| compound | system | method | remark | result |
|---|---|---|---|---|
| La2Si2O7 in non-crystalline form | reaction Si-O + H2 → Si-H + H-O of one molecule with one Si-O bond, at a typical 1.61 Å Si–O bond (attacked Si with CN = 4 to O, leaving O bound to 1 Si + 2 La, angles 95° and 139° to the bond), initial state with the molecule next to it | r²SCAN+rVV10 | a learned potential made the glass | Si–O distance (attacked atom to leaving atom) 1.60 Å; distance of the molecule's attacking hydrogen atom from the attacked silicon atom 3.24 Å; H–H separation between the attacking and transferring atoms of the molecule 0.75 Å; distance between the leaving-group oxygen and the transferring hydrogen 2.93 Å |
| a-SiO2 (1 OH per 6 Si, Si36O75H6 supercell) | reaction Si-O + HBr → Si-Br + H-O of one molecule with one Si-O bond, TS for attack on Si with 4 O ligands, at one bond of length 1.64 Å selected for a low transition state, leaving O attached to 2 Si at 125° relative to the bond | r²SCAN+rVV10 | the glass is a bond-switching model; the highest of 2 saddles; a higher saddle may lie on the way | Si–O distance (attacked atom to leaving atom) 2.05 Å; distance between the attacked Si and the Br of the molecule 2.32 Å; distance between the Br of the molecule and the transferred H 2.54 Å; distance between the leaving-group oxygen and the transferring hydrogen 0.99 Å |
| BPSG oxide with atomic ratios B/Si = 3/14 and P/Si = 2/14 (simulation cell Si28B6P4O75) | reaction Si-O + HBr → Si-Br + H-O of one molecule with one Si-O bond, TS structure for a 1.62 Å scissile bond chosen as representative, where the attacked silicon has 4 O ligands and the leaving oxygen binds 2 Si at 142° to the bond | r²SCAN+rVV10 | the glass is a bond-switching model; the attacked bond doesn't fully break | Si–O distance (attacked atom to leaving atom) 1.77 Å; distance between the attacked Si and the Br of the molecule 3.10 Å; distance between the Br of the molecule and the transferred H 3.16 Å; distance between the leaving-group oxygen and the transferring hydrogen 1.07 Å |
| CaMgSi2O6 in non-crystalline form | reaction Si-O + NH3 → Si-NH2 + H-O of one molecule with one Si-O bond, at one 1.62 Å bond picked for a low transition state, with the attacked Si bonded to 4 O, and the leaving O to 1 Si, 2 Mg and 1 Ca at angles of 77°, 96° and 147° to the bond, at the transition state | r²SCAN+rVV10 | a learned potential made the glass; other bonds change too; the highest of 3 saddles; the attacked bond doesn't fully break | Si–O distance (attacked atom to leaving atom) 1.71 Å; distance between the attacked Si and the N of the molecule 2.62 Å; distance between the N of the molecule and the transferred H 2.24 Å; distance between the leaving-group oxygen and the transferring hydrogen 1.02 Å |
| densified form of amorphous SiO2 | reaction Si-O + NH3 → Si-NH2 + H-O of one molecule with one Si-O bond, reacted configuration for one typical 1.62 Å bond, starting first shell of attacked Si: 4 O, of departing O: 2 Si, starting angle at O 125° | r²SCAN+rVV10 | the glass is a bond-switching model; other bonds change too | Si–O distance (attacked atom to leaving atom) 2.76 Å; distance between the attacked Si and the N of the molecule 1.78 Å; distance between the N of the molecule and the transferred H 3.23 Å; distance between the leaving-group oxygen and the transferring hydrogen 0.96 Å |
| OSG (SiCOH) with one methyl group per Si atom (modeled as Si22C22O33H66) | reaction Si-O + CH3OH → Si-OCH3 + H-O of one molecule with one Si-O bond, pre-reaction complex at one representative 1.62 Å Si–O bond, attacked Si coordinated by 3 O and 1 C, leaving O by 2 Si, Si–O–Si angle 132° | r²SCAN+rVV10 | the glass is a bond-switching model | Si–O distance (attacked atom to leaving atom) 1.62 Å; distance between the attacked Si and the O of the molecule 5.21 Å; distance between the O of the molecule and the transferred H 0.97 Å; distance between the leaving-group oxygen and the transferring hydrogen 6.23 Å |
| Hf2Si2O5N2 in non-crystalline form | reaction Si-O + HCl → Si-Cl + H-O of one molecule with one Si-O bond, in the reaction product, for a 1.67 Å bond chosen as representative, where the Si under attack was bound to 2 O and 2 N and the departing O to 2 Si at 129° to the bond | r²SCAN+rVV10 | a learned potential made the glass; other bonds change too | Si–O distance (attacked atom to leaving atom) 3.17 Å; distance between the attacked Si and the Cl of the molecule 2.11 Å; distance between the Cl of the molecule and the transferred H 2.07 Å; distance between the leaving-group oxygen and the transferring hydrogen 0.98 Å |
| carbon-doped oxide (SiCOH) with one CH3 for every three Si (amorphous Si30C10O55H30 model) | reaction Si-O + HBr → Si-Br + H-O of one molecule with one Si-O bond, reacted configuration for one typical 1.62 Å bond, starting first shell of attacked Si: 4 O, of departing O: 2 Si, starting angle at O 137° | r²SCAN+rVV10 | the glass is a bond-switching model; the attacked bond doesn't fully break | Si–O distance (attacked atom to leaving atom) 1.93 Å; distance between the attacked Si and the Br of the molecule 2.32 Å; distance between the Br of the molecule and the transferred H 3.69 Å; distance between the leaving-group oxygen and the transferring hydrogen 1.00 Å |